With DFT-HSE06, we obtain for gold bismuth oxide (AuBiO4) (I-4) (remark: doubtful) a harmonic average of the effective mass of holes over crystal directions of 3.260 m_0.
With DFT-r2SCAN, we obtain for rubidium zinc chloride (I4/mmm) a harmonic average of the effective mass of holes over crystal directions of 0.944 m_0.
Calculations on dicopper trioxide (Fdd2) with DFT-r2SCAN (remark: doubtful) yield a harmonic average of the effective mass of holes over crystal directions of 5.656 m_0.
Calculations on Ba2SeH2 (P-3m1) with DFT-r2SCAN yield a harmonic average of the effective mass of holes over crystal directions of 0.709 m_0.
With rVV10, we obtain for Al3In2PAs4 (I-4m2) a harmonic average of the effective mass of holes over crystal directions of 0.155 m_0.
With BEEF-vdW, we obtain for NaLaOTe (P4/nmm) (remark: doubtful) a harmonic average of the effective mass of holes over crystal directions of 0.694 m_0.
With mTASK, we obtain for sodium lithium hafnium fluoride (NaLiHfF6) (P312) (remark: doubtful) a harmonic average of the effective mass of holes over crystal directions of 2.990 m_0.
Calculations on silver indium gallium oxide (Ag2InGaO4) (P-6m2) with r²SCAN+D3(BJ) (remark: doubtful) yield a harmonic average of the effective mass of holes over crystal directions of 1.257 m_0.
With DFT-r2SCAN, we obtain for zinc cadmium telluride (Zn2Cd3Te5) (I-4m2) a harmonic average of the effective mass of holes over crystal directions of 0.221 m_0.
Calculations on CdGaAsS (R3m) with DFT (LDA) yield a harmonic average of the effective mass of holes over crystal directions of 0.099 m_0, a G_VRH of 30.21 GPa, a modulus of elasticity (Hill average) of 79.57 GPa, a c11 of 118.7 GPa and a c12 of 49.99 GPa.
Calculations on Zn2Mg2STe3 (Cm) with DFT-PBEsol yield a harmonic average of the effective mass of holes over crystal directions of 0.299 m_0, a G_VRH of 17.76 GPa, a modulus of elasticity (Hill average) of 47.25 GPa, a Poisson's ratio (Voigt–Reuss–Hill average) of 0.331 and a polycrystalline longitudinal elastic wave velocity v_l of 3.977 km/s.
With rVV10, we obtain for CdSrAsI (R-3m) a harmonic average of the effective mass of holes over crystal directions of 0.265 m_0, a G_VRH of 13.66 GPa, a modulus of elasticity (Hill average) of 34.98 GPa, a c11 of 56.72 GPa and a c12 of 19.58 GPa.
Calculations on Sn2Cd2PSb3 (C2) with DFT-HSE06 yield a harmonic average of the effective mass of holes over crystal directions of 0.056 m_0.
Calculations on Ga2Si4O11 (P-1) with TASK (remark: doubtful) yield a harmonic average of the effective mass of holes over crystal directions of 6.865 m_0.
Calculations on barium strontium calcium oxide (Ba2SrCaO4) (P2/m) with TASK yield a harmonic average of the effective mass of holes over crystal directions of 1.173 m_0.
Calculations on cesium rubidium gold antimonide (Cs3RbAu2Sb2) (Pm) with DFT-PBEsol yield a harmonic average of the effective mass of holes over crystal directions of 1.158 m_0, a G_VRH of 5.36 GPa, a modulus of elasticity (Hill average) of 14.35 GPa, a Poisson's ratio (Voigt–Reuss–Hill average) of 0.339 and a polycrystalline longitudinal elastic wave velocity v_l of 1.929 km/s.
With DFT-r2SCAN, we obtain for SrPtO3 (Cmcm) (remark: doubtful) a harmonic average of the effective mass of holes over crystal directions of 1.916 m_0.
With WC, we obtain for Cs2SiCl6 (Fm-3m) (remark: doubtful) a harmonic average of the effective mass of holes over crystal directions of 2.305 m_0.
With AM05, we obtain for Sn3SiO8 (Immm) a harmonic average of the effective mass of holes over crystal directions of 1.371 m_0.
Calculations on Zn3CdS2Se2 (Amm2) with DFT-PBEsol yield a harmonic average of the effective mass of holes over crystal directions of 0.296 m_0, a G_VRH of 25.85 GPa, a modulus of elasticity (Hill average) of 68.66 GPa, a Poisson's ratio (Voigt–Reuss–Hill average) of 0.328, a polycrystalline longitudinal elastic wave velocity v_l of 4.498 km/s and a S-wave velocity of the polycrystalline material of 2.277 km/s.
Calculations on LiCuAl2S4 (I-4) with DFT-r2SCAN (remark: doubtful) yield a harmonic average of the effective mass of holes over crystal directions of 1.567 m_0.
Calculations on MgCd2HgS4 (Amm2) with DFT-PBEsol yield a harmonic average of the effective mass of holes over crystal directions of 0.298 m_0, a G_VRH of 17.03 GPa, a modulus of elasticity (Hill average) of 46.68 GPa, a Poisson's ratio (Voigt–Reuss–Hill average) of 0.370 and a polycrystalline longitudinal elastic wave velocity v_l of 4.091 km/s.
With SCAN, we obtain for silver rhodium sulfide (AgRhS2) (R-3m) a harmonic average of the effective mass of holes over crystal directions of 0.955 m_0.
With DFT (LDA), we obtain for Al5P3As2 (R3m) a harmonic average of the effective mass of holes over crystal directions of 0.347 m_0.